graphite (carbon) (P63/mmc); LDA; optical reflectance for 589 nm light: 28.56 %; RI at 589 nm: 2.609; optical constant k at λ = 589 nm: 1.258; RI at 193 nm: 0.893; optical constant k at λ = 193 nm: 0.479; vs observed: refractive index = 2.5 (graphite, at 589 nm)
GaAl3P2Sb2 (Cm), +3% biaxial strain in the (001) plane; AM05 (remark: doubtful: the gap is so narrow that the bands may be crossed or inverted); theoretical lowest direct band-gap energy E_dir: 0.122 eV
Au5La (P6/mmm); r²SCAN; theoretical band-gap energy: 0.00 eV
Ta3TiB4 (Pmm2), +1.2% uniaxial strain along [001]; r²SCAN; near-Fermi-level density of states (DOS, window half-width ≈ 0.2 eV): 0.235 states/eV per atom; E_strained − E_unstrained: 2.322 meV atom⁻¹; uniaxial tensile stress (negative in compression): 5.525 GPa